Calculated properties

crystal, system, method, remark, binding energy (positive if bound) relative to interstitial H 5.7 Å into the GaN (Fermi level at the VBM of GaN) [eV]
a Ga dangling bond (backed by three N) with added H near the interface of SiO2 on GaN(1-100), 0.7 Å into the GaN from interface 2, HSE06, one site in one model; a lower structure may be missing; a form with H as a separate proton is probably lower; not checked against measurements, -2.54